Simulation summary

At the PBE level, the (11-20) surface of HfSi [P6_3/mmc, hexagonal] (d_slab = 7.5 Å) shows a work function of 4.28 eV.

At the PBEsol level, the (100) surface of AlBIn2N4 [I-4, tetragonal] (d_slab = 6.8 Å) (remark: doubtful) shows a work function of 4.99 eV.

At the WC level, the (001) surface of SrPtSi [P213] (6.5 Å film) shows a work function of 3.02 eV.

According to LDA, an atomically thin sheet of MoReS4 [Pmma, orthorhombic] (1 ML) has a work function of 4.76 eV.

At the PBEsol level, a (010) surface slab of AlIn3N6Sc2 (ca. 10 Å thick, in the ordered crystal's own setting, outermost N sites occupied by P) shows a work function of 4.68 eV.

At the r²SCAN+rVV10 level, the (001) surface of CoNiSi2 [P21] (8.8 Å film) shows a work function of 4.81 eV.

At the PBEsol level, Sb_Sn in a sheet of HfMoS6Sn (1/4 substitution) shows a work function of 5.56 eV.

At the PBE level, the (001) surface of rocksalt CNb [Fm-3m, cubic] (d_slab = 9.0 Å) shows a work function of 3.59 eV. In experiments on CNb (Fm-3m), the work function is 4.02 eV (298 K).

At the PBE+SOC level, the (111) surface of Au (d_slab = 7.0 Å) shows a work function of 5.11 eV. In the lab, it shows a work function of 5.3 eV (single crystal, (111) face).

According to LDA, the (0001) surface of hcp Sc [P63/mmc] (5.1 Å film) has a work function of 3.55 eV. In the lab, Sc (hcp, P63/mmc) shows a work function of 3.5 eV.

At the optB88-vdW level, the (0001) surface of ReRu3 [P6_3/mmc, hexagonal] (d_slab = 8.6 Å) shows a work function of 5.23 eV.

According to PBE, P substituting for Se (6-fold site) in a sheet of Bi2Sb2As2Se2Te7 (1 in 4) (remark: doubtful) has a work function of 5.15 eV.